First-principles data

anatase titanium dioxide (space group #141), iron at the titanium position, charge +1, spin 3/2, about D2d symmetry, nucleus: Ti with 6 O at 1.91 to 2.01 Å, 3.8 Å from the atom with the most spin, mean of 4 alike | r2SCAN on HSE06 geometries (remark: not checked against measurements; a lower, rearranged state exists) | quadrupole coupling eQVzz/h of ⁴⁷Ti 16.2 MHz